Simulation summary

the aqueous conversion of [Sn(C6H6O7)(H2O)] (distorted seesaw, singlet, ligand bound by 1 alcohol OH and 2 carboxyl O, protonated at carboxyl O and coordinated alcohol O) to [Sn(C6H6O7)] (trigonal pyramidal, singlet, ligand bound by 1 alcohol OH and 2 carboxyl O, protonated at carboxyl O and coordinated alcohol O), balanced by liquid water; ligand, in any protonation state: citrate by LC-ωPBE-D3(BJ)/SMD//B3LYP-D4 with no outer waters (remark: not checked against measurements) -> standard Gibbs energy difference (products − reactants) at 25 °C 0.6 kJ/mol
aqueous conversion of [Zn(C7H3NO4)(H2O)4] (octahedral, singlet, ligand bound by 1 carboxyl O and 1 ring N) to [Zn(C7H3NO4)(H2O)2] (trigonal bipyramidal, singlet, ligand bound by 2 carboxyl O and 1 ring N), balanced by liquid water; ligand, in any protonation state: dipicolinate by LC-ωPBE-D3(BJ)/SMD//B3LYP-D4 with no outer waters (remark: not checked against measurements) -> standard Gibbs energy difference (products − reactants) at 25 °C -30.3 kJ/mol